First-principles data

When Cs2F6NaNp [Fm-3m] is calculated with r2SCAN+U, the number of 2p electrons per fluorine atom in filled states is 5.6 and the occupied F 2p band center relative to the valence band maximum is -5.64 eV.
When Cs3KO6 [R-3c] is calculated with r²SCAN, the number of 5p electrons per cesium atom in filled states is 5.9, the EF-referenced center of mass of the occupied Cs 5p partial DOS is -8.98 eV, the number of 3p electrons per potassium atom in filled states is 6.0, the EF-referenced center of mass of the occupied K 3p partial DOS is -13.96 eV, the number of 2p electrons per oxygen atom in filled states is 4.4 and the EF-referenced center of mass of the occupied O 2p partial DOS is -4.13 eV.
When BaCo3O14P4 [P2_1/c] is calculated with r2SCAN+U, the number of 5p electrons per barium atom in filled states is 6.0, the occupied Ba 5p band center relative to the valence band maximum is -10.70 eV, the number of 3d electrons per cobalt atom in filled states is 7.2, the occupied Co 3d band center relative to the valence band maximum is -2.31 eV, the number of 3p electrons per phosphorus atom in filled states is 1.1 and the occupied P 3p band center relative to the valence band maximum is -6.00 eV.
We ran r2SCAN+U on O4PuTh [R-3m] and found that its number of 5f electrons per plutonium atom in filled states is 4.7, its occupied Pu 5f band center relative to the valence band maximum is -1.26 eV, its number of 2p electrons per oxygen atom in filled states is 4.7 and its occupied O 2p band center relative to the valence band maximum is -2.44 eV.
When Ho2S3 [Pnma] is calculated with r²SCAN, the number of 5d electrons per holmium atom in filled states is 1.8, the number of 3p electrons per sulfur atom in filled states is 4.7 and the occupied S 3p band center relative to the valence band maximum is -2.40 eV.
We ran r2SCAN+rVV10 on C12H32Br2CuO10 [P-1] and found that its number of 2p electrons per oxygen atom in filled states is 4.7, its occupied O 2p band center relative to the valence band maximum is -4.53 eV, its number of 4p electrons per bromine atom in filled states is 5.6 and its occupied Br 4p band center relative to the valence band maximum is -1.14 eV.
We ran r²SCAN on La6RhSn2 [P-62m] and found that its number of 5d electrons per lanthanum atom in filled states is 2.2, its EF-referenced center of mass of the occupied La 5d partial DOS is -1.44 eV, its number of 4f electrons per lanthanum atom in filled states is 0.1, its EF-referenced center of mass of the occupied La 4f partial DOS is -1.19 eV, its number of 4d electrons per rhodium atom in filled states is 8.3 and its EF-referenced center of mass of the occupied Rh 4d partial DOS is -2.51 eV.
When Hf11N12 [P-1] is calculated with r²SCAN, the number of 5d electrons per hafnium atom in filled states is 2.3, the EF-referenced center of mass of the occupied Hf 5d partial DOS is -4.77 eV, the number of 2p electrons per nitrogen atom in filled states is 4.1 and the EF-referenced center of mass of the occupied N 2p partial DOS is -5.41 eV.
When CuHf2Zn [Fm-3m] is calculated with r²SCAN, the number of 5d electrons per hafnium atom in filled states is 3.4, the EF-referenced center of mass of the occupied Hf 5d partial DOS is -2.15 eV, the number of 3d electrons per copper atom in filled states is 9.6, the EF-referenced center of mass of the occupied Cu 3d partial DOS is -3.43 eV, the number of 3d electrons per zinc atom in filled states is 9.9 and the EF-referenced center of mass of the occupied Zn 3d partial DOS is -7.48 eV.
When CmSI [R-3m] is calculated with r2SCAN+rVV10, the Cm 6d electron count per atom (filled states) is 1.8, the Cm 5f electron count per atom (filled states) is 7.1, the occupied Cm 5f band center relative to the VBM is -2.39 eV, the number of 3p electrons per sulfur atom in filled states is 4.6, the occupied S 3p band center relative to the valence band maximum is -2.09 eV and the number of 5p electrons per iodine atom in filled states is 5.3.
When Sc6As2PS3 [C2/m] is calculated with r²SCAN, the number of 3d electrons per scandium atom in filled states is 1.9, the EF-referenced center of mass of the occupied Sc 3d partial DOS is -3.47 eV, the number of 4s electrons per arsenic atom in filled states is 1.6, the EF-referenced center of mass of the occupied As 4s partial DOS is -11.63 eV, the number of 4p electrons per arsenic atom in filled states is 4.1 and the EF-referenced center of mass of the occupied As 4p partial DOS is -3.42 eV.
When FeIrRh2 [Cmmm] is calculated with r²SCAN, the number of 3d electrons per iron atom in filled states is 6.4, the EF-referenced center of mass of the occupied Fe 3d partial DOS is -3.69 eV, the number of 4d electrons per rhodium atom in filled states is 8.3, the EF-referenced center of mass of the occupied Rh 4d partial DOS is -3.07 eV, the number of 5d electrons per iridium atom in filled states is 7.9 and the EF-referenced center of mass of the occupied Ir 5d partial DOS is -3.60 eV.
When Sr6Mg2In [Fmmm] is calculated with r²SCAN, the number of 5s electrons per indium atom in filled states is 1.7, the EF-referenced center of mass of the occupied In 5s partial DOS is -5.08 eV, the number of 5p electrons per indium atom in filled states is 3.6 and the EF-referenced center of mass of the occupied In 5p partial DOS is -1.04 eV.
When YAuIn2 [P4/mmm] is calculated with r²SCAN, the number of 5p electrons per indium atom in filled states is 2.1 and the EF-referenced center of mass of the occupied In 5p partial DOS is -2.98 eV.
We ran r²SCAN on AsNbZr [I4/mmm] and found that its number of 4p electrons per arsenic atom in filled states is 3.7 and its EF-referenced center of mass of the occupied As 4p partial DOS is -4.62 eV.
We ran r²SCAN on AlGeRu2 [P4/mmm] and found that its number of 4d electrons per ruthenium atom in filled states is 7.6, its EF-referenced center of mass of the occupied Ru 4d partial DOS is -2.39 eV, its number of 3p electrons per aluminum atom in filled states is 1.9, its EF-referenced center of mass of the occupied Al 3p partial DOS is -4.20 eV, its number of 4s electrons per germanium atom in filled states is 1.2 and its EF-referenced center of mass of the occupied Ge 4s partial DOS is -10.03 eV.